manganese sulfide (MnS) (space group P6_3/mmc, #194) by r²SCAN+rVV10 => net magnetic moment 0.00 μB per atom